elementary step Ru(C2H5)(CO)* + * → Ru(CO)* + C2H5* on Ru(0001) | harmonic transition-state theory on optB88-vdW//rev-vdW-DF2 (remark: the same calculation in rev-vdW-DF2 missed its lab check on barriers) | base-10 logarithm of the forward reaction rate constant in s⁻¹ at 200 °C: 7.5 | base-10 logarithm of the forward reaction rate constant in s⁻¹ at 300 °C: 8.5 | base-10 logarithm of the forward reaction rate constant in s⁻¹ at 400 °C: 9.2 | log10 of the backward rate constant in site⁻¹ s⁻¹ at 300 °C and unit coverages: 10.5
reaction between surface-bound AlF and H that leaves Al and HF adsorbed on the (111) plane of molybdenum | harmonic transition-state theory on RPBE//rev-vdW-DF2 | lg(kf/s⁻¹) at 200 °C, site-normalised, unit coverages: -7.3 | lg(kf/s⁻¹) at 300 °C, site-normalised, unit coverages: -3.7 | lg(kf/s⁻¹) at 400 °C, site-normalised, unit coverages: -1.1 | log10 of the backward rate constant in site⁻¹ s⁻¹ at 300 °C and unit coverages: 10.1
reaction HCOOH* → CHOH* + O* on Rh(211) precovered with 1.7 hfac per nm², 1.78 nm² cell, hfac: hexafluoroacetylacetonate | harmonic transition-state theory on RPBE//rev-vdW-DF2 (remark: the search may have missed a lower arrangement of the layer) | base-10 logarithm of the forward reaction rate constant in s⁻¹ at 200 °C: -1.4 | base-10 logarithm of the forward reaction rate constant in s⁻¹ at 300 °C: 1.0 | base-10 logarithm of the forward reaction rate constant in s⁻¹ at 400 °C: 2.6 | log10 of the backward rate constant in site⁻¹ s⁻¹ at 300 °C and unit coverages: 1.8
*CH3N → *CH2N + *H over Ir(111) | harmonic transition-state theory on rev-vdW-DF2 (remark: this method missed its lab check on barriers) | base-10 logarithm of the forward reaction rate constant in s⁻¹ at 200 °C: 3.1 | base-10 logarithm of the forward reaction rate constant in s⁻¹ at 300 °C: 4.8 | base-10 logarithm of the forward reaction rate constant in s⁻¹ at 400 °C: 6.0 | log10 of the backward rate constant in site⁻¹ s⁻¹ at 300 °C and unit coverages: 5.5